| Compound | Symmetry | Method | E_mix (ref. Ba2ZnO3 and Ba2HgO3, both C2/c) [meV/atom] |
|---|---|---|---|
| Ba8ZnHg3O12 | P1, No. 1 | DFT-r2SCAN | 5.534 |